Simulation summary

formula	space group	functional	net magnetization [μB per atom]
Cr3GeO8	No. 47	MS2	0.5